crystal	space group	functional	lowest zone-center optical phonon frequency (negative if imaginary) [cm⁻¹]
Pd5AuP	P4/mmm	PET-MAD-S 1.6 (machine-learned potential)	67.98
CsLiIn4Bi2	P3m1	MACE-MPA-0 (machine-learned potential)	24.33
TiAu4	C2/m	PET-MAD-S 1.6 (machine-learned potential)	66.73
hexagonal YbPt₃B₂	P6/mmm, hexagonal	PET-OMat-S (machine-learned potential)	-75.80